r²SCAN predicts that the (11-20) surface plane of ordered Zr0.5Ti0.5N (P-6m2, no. 187) (7.6 Å thick film) has a work function of 3.66 eV.

PBEsol gives the (001) surface of rock-salt ZrN (Fm-3m) (9.2 Å film) a work function of 2.28 eV. In the lab, ZrN (Fm-3m) shows a work function of 3.9 eV.

HSE06 predicts that a sheet of TiMoTe4 has a work function of 5.34 eV.

PBE gives the (10-10) surface plane of CuAl3 (P-3m1, no. 164) (7.2 Å thick film) a work function of 3.89 eV.

PBE predicts that the (110) surface of NiCuAl2 (P4/mmm) (10.4 Å film) has a work function of 4.67 eV.

r2SCAN+rVV10 predicts that a (110) film of LiIrGa2 (~8 Å thick, outermost Li replaced by Ag) has a work function of 4.69 eV.

revPBE predicts that the (111) surface plane of L12 AuCu3 (Pm-3m, no. 221) (4.3 Å thick film) has a work function of 4.80 eV.

PBE predicts that the (001) surface plane of C11b molybdenum disilicide (15.7 Å thick film) has a work function of 4.48 eV. Measurements on MoSi2 (I4/mmm) find a work function of 4.73 eV.

PBEsol predicts that the (100) surface plane of rhodium ditelluride (Pnnm, no. 58) (5.4 Å thick film) has a work function of 4.71 eV.

LDA predicts that the (001) surface plane of titanium monoselenide (Pnma, no. 62) (15.7 Å thick film) has a work function of 4.11 eV.

r²SCAN predicts that the (110) surface of Heusler TiRu2Al (Fm-3m) (8.5 Å film) has a work function of 4.61 eV.

LDA gives the (010) surface of ZrTiSi2 (P21/m) (5.6 Å film) a work function of 4.15 eV.

RPBE gives the (100) surface plane of ThCr2Si2-type LaPd2As2 (10.6 Å thick film) a work function of 3.70 eV.

PBE predicts that the (10-10) surface of Zr3CN2 (P-3m1) (11.4 Å film) has a work function of 3.55 eV.

LDA predicts that the (111) surface plane of awaruite (Ni3Fe) (10.2 Å thick film) has a work function of 5.38 eV.

PBE gives the (001) surface plane of bcc iron (Im-3m, no. 229) (9.9 Å thick film) a work function of 3.88 eV. In experiments on it, the work function is 4.4 eV ((001) face, approximate value).

r²SCAN gives the (110) surface plane of CoAl7 (P2/m, no. 10) (7.2 Å thick film) a work function of 4.07 eV.

LDA predicts that the (111) surface of L12 Pt3Mn (Pm-3m) (9.1 Å film) has a work function of 5.46 eV.

vdW-DF-cx gives the (110) surface plane of platinum digermanide (Pnnm, no. 58) (12.7 Å thick film) a work function of 4.43 eV.

LDA predicts that the (010) surface plane of PtNiGe2 (Pmc21, no. 26) (11.9 Å thick film) has a work function of 4.99 eV.

PBE predicts that the (0001) surface plane of C40 niobium disilicide (4.4 Å thick film) has a work function of 4.32 eV. Experimentally, NbSi2 (P6222) has a work function of 4.2 eV.

PBE predicts that the (001) surface of Mo (Im-3m) (4.7 Å film) has a work function of 4.08 eV. Experimentally, the (001) surface of Mo (Im-3m) has a work function of 4.4 eV (single crystal, (001) face).

r²SCAN gives the (110) surface plane of rock-salt tin monoselenide (Fm-3m, no. 225) (10.6 Å thick film) a work function of 4.09 eV. In experiments on SnSe (Pnma), the work function is 3.9 eV.

PBE gives the (100) surface of orthorhombic OsB2 (Pmmn) (8.6 Å film) a work function of 5.09 eV.

PBEsol gives the (10-10) surface plane of NiAs-type chromium antimonide (3.4 Å thick film) a work function of 4.79 eV.

PBEsol predicts that the (100) surface plane of RuNiAl3 (I4mm, no. 107) (10.7 Å thick film) has a work function of 4.16 eV.

PBEsol predicts that the (001) surface plane of CrB-type nickel monoboride (8.9 Å thick film) has a work function of 5.26 eV.

LDA predicts that the (100) surface plane of KIn4 (I4/mmm, no. 139) (7.4 Å thick film) has a work function of 3.74 eV.

PBEsol predicts that a (001) film of VNi2 (about 8 Å thick, with Ag for the outermost Ni) has a work function of 4.51 eV.

PBE predicts that the (100) surface of Cu2TlTe2 (I4/mmm) (7.8 Å film) has a work function of 4.84 eV.

AM05 gives the (110) surface plane of HfPdAl (F-43m, no. 216) (4.3 Å thick film) a work function of 3.61 eV.

PBE predicts that a (110) film of tantalum monocarbide (with a thickness of about 10 Å) has a work function of 3.97 eV.